DFT results

## gas-phase dissociative electron attachment e⁻ + SbH2(NMe2) → SbH2⁻ + NMe2
ωB97M-V//ωB97X-D3(BJ) results
remark: not checked against measurements
0 K thermochemical threshold energy: 0.69 eV

## ZrO2 (polar orthorhombic Pca2₁) doped with Sc on 12.5% of the cation sublattice and charge-balanced by vacancies on 3.12% of O sites, stress-free, one quasi-random Zr28Sc4O62 cell
GGA-PBEsol results
orientationally averaged static dielectric constant, clamped cell: 33.2
static dielectric constant for E ∥ a (long axis), clamped cell: 22.7
ε22(0), electronic plus ionic, at fixed strain: 29.0
static dielectric constant along the polar c axis at fixed strain: 47.8

## SiCl-covered Cu(111), 0.9 nm² cell
rev-vdW-DF2 results
remark: at best metastable in rev-vdW-DF2
E_f/adsorbate (mean) at 7.8 per nm², gas references SiH4, HCl and H2: -1.24 eV
E_f/adsorbate (mean) at 8.9 per nm², gas references SiH4, HCl and H2: -1.16 eV

## acetylacetonate adsorbed on Mo(321), 1.67 nm² cell, acac: acetylacetonate
r²SCAN+rVV10//rev-vdW-DF2 results
remark: not checked against measurements; a forced packing, past saturation
E_f/adsorbate (mean) at 4.2 per nm², gas references CH4, H2O and H2: 3.57 eV
E_f/adsorbate (mean) at 4.8 per nm², gas references CH4, H2O and H2: 4.04 eV
E_f/adsorbate (mean) at 5.4 per nm², gas references CH4, H2O and H2: 4.63 eV

## gas-phase reaction HfCp2Cl2 + cyclo[OSiH2OSiH2] → Hf(OSiH2OSiH2Cl)Cp2Cl, second reactant: a molecular model of a siloxane ring of two Si; surface modeled: silica
r²SCAN-D4//ωB97X-D3(BJ) results
remark: not checked against measurements
molar reaction enthalpy ΔrH at T = 298 K: -121.0 kJ mol⁻¹

## amorphous indium gallium zinc oxide with an atomic ratio of In:Ga:Zn = 5:1:6, O atom (bonded to 3 In and 1 Zn; 3.18 Å from the defect) at an O vacancy (charge +2; the missing O was bonded to 1 In, 1 Ga and 2 Zn; nearest metals In at 2.2 Å, Zn at 2.6 Å, Zn at 2.8 Å, Ga at 2.9 Å and Zn at 3.0 Å)
r²SCAN results
remark: not checked against measurements; a learned potential made the glass; the structure isn't a minimum in HSE06; without the cell's charged background, about 0.2 eV higher per unit of positive charge; with the core hole its sign may differ
initial-state oxygen 1s core-electron binding energy minus its mean value in the film without defects: 0.35 eV
initial-state O 1s core-level shift (CLS) from the same atom's binding energy in the pristine structure: 0.22 eV

## wurtzite gallium(III) nitride, complex formed by a N self-interstitial and B substituting for Ga, in its lowest form at each charge
HSE06 results
remark: not checked against measurements
lowest of the three principal elastic dipole components, charge -1, Fermi level pinned to the VBM (positive = lattice dilation): -8.6 eV
intermediate principal double-force moment of the defect (elastic dipole, positive = expansive), charge -1, Fermi level at the top of the valence band: -8.3 eV
highest elastic dipole principal value for the defect with charge -1, Fermi level at the top of the valence band (expansion positive): 12.6 eV

## oxygen vacancy (V_O) in the vicinity of the SiO2/Si(111) interface, 5.6 Å into the amorphous SiO2 from interface 2, at a site bonded to 2 Si
HISS results
remark: one site in one model; shallow levels aren't counted
stable defect charge state q from VBM to CBM of Si: 0.00 e

## zinc-blende gallium(III) arsenide (F-43m), P substituting for Ga, net spin 1 μB at charge +1 and 0 μB at charge 0, in a metastable form at charge 0
r²SCAN results
remark: the same atoms are lower as another defect; such energies were too low in their lab check
vertical luminescence energy for conduction-band electron capture, initial defect charge +1: 0.10 eV
vertical optical transition energy for electron ionization at q = 0: 0.35 eV
vertical photoluminescence energy for hole capture at charge 0: 0.61 eV
vertical absorption energy for exciting a valence band electron to the defect at charge +1: 0.85 eV

## α-Al2O3 (R-3c), C on Al's site next to N on O's site, charge +1, spin 1/2, about C1 symmetry, nucleus: Al with 5 O at 1.84 to 1.97 Å and 1 N at 2.05 Å, 2.05 Å from the atom with the most spin
HSE06 results
remark: this charge is never the stable one
²⁷Al nuclear quadrupole coupling constant (NQCC): 4.21 MHz
EFG asymmetry parameter η: 0.68
N↑ − N↓ in the atom's Voronoi cell: 0.001 electrons
PAW-sphere s spin population of the atom: -0.001 electrons
l = 1 component of the spin population in the atom's PAW sphere: -0.001 electrons
Nd↑ − Nd↓ in the atom's PAW sphere: 0.001 electrons

## hydroxylated (0001) surface of wurtzite ZnO with 5.6 bridging OH groups per nm², surface Zn atom (bonded to 4 O; 1.2 Å below the adsorbate-free surface's top heavy atom; one of 2 alike) beside the adsorbed product of the step O-H* + ZnEt2 → O-ZnEt* + C2H6, coverage 0.92 per nm²
r²SCAN ΔSCF on r²SCAN+rVV10 geometries results
remark: its lab check passed, but had no case like this; the slab has an unscreened polarization field; the slab's own field lowers the top's lines by roughly 0.2 eV against the substrate's; the product may have lower forms
Zn 2p3/2 core-level shift with respect to the substrate line: 0.32 eV
Zn 2p3/2 CLS in the initial-state approximation, relative to the substrate peak: 0.20 eV

## ZrSi2-type LuGe2, (010) top surface, current in that plane and perpendicular to [001], single crystal with fully diffuse surfaces
r²SCAN + a Boltzmann size-effect model results
remark: not checked against measurements; its bulk resistivity comes from a calculation that missed its lab check
thin-film resistivity at 295 K and 5 nm thickness: 28.6 μΩ·cm
thin-film resistivity at 295 K and 10 nm thickness: 25.3 μΩ·cm
thin-film resistivity at 295 K and 20 nm thickness: 23.7 μΩ·cm